r2SCAN meta-GGA gives Ca8Ir2Cu in Cm a states at the Fermi level of 0.45 per eV per atom. r²SCAN+rVV10 gives C2H10Cl4CuN2 in P21/c a mean Bader charge (N) of -1.14 e, a mean Bader charge (H) of 0.33 e, a mean Bader charge (Cu) of 1.00 e, a mean Bader charge (C) of 0.29 e and a mean Bader charge (Cl) of -0.65 e. r2SCAN meta-GGA gives Y2InSn in Amm2 a states at the Fermi level of 0.67 per eV per atom. r2SCAN meta-GGA gives NiPtSi2 in P4mm a colour CIELAB (L*) of 77, a colour CIELAB (a*) of -2, a colour CIELAB (b*) of 1 and a colour CIELAB (C*) of 2. r2SCAN meta-GGA gives MgSc2S4 in Pnma a field gradient Vzz (Mg) of -0.93 ×10²¹ V/m², a field gradient's asymmetry (Mg) of 0.60, a quadrupole coupling size (Mg) of 4.48 MHz and a highest NQR line (Mg) of 1.27 MHz. r2SCAN meta-GGA gives Ta6Mo5Fe in Immm an elastic constant (C44) of 72.9 GPa, an elastic constant (C55) of 127 GPa and an elastic constant (C66) of 71.8 GPa. r2SCAN meta-GGA gives CaAu4Zn in Cmcm a reflectance (450 nm) of 64 %, a reflectance (550 nm) of 75 %, a reflectance (633 nm) of 78 % and a reflectance (650 nm) of 78 %. r2SCAN meta-GGA predicts that HfCuZn4 in P4/mmm has a wavelength (dip in reflectance) of 510 nm and a reflectance (dip in reflectance) of 51 %. r²SCAN+rVV10 gives Sr2CaIn2Sb4 in C2/m a nearest neighbours (In–Sb) of 2.80 Å, a nearest neighbours (Ca–Sb) of 3.22 Å and a nearest neighbours (Sr–Sb) of 3.40 Å. r²SCAN+rVV10 gives C16H16N4OS in P-1 an electron effective mass of 6.30 electron masses. r²SCAN+rVV10 gives Sr3La2YTe6 in C2/m a formation energy of -1.85 eV per atom. r2SCAN meta-GGA gives MgFeIr6 in P4/mmm a computed band gap with spin-orbit coupling of 0.00 eV.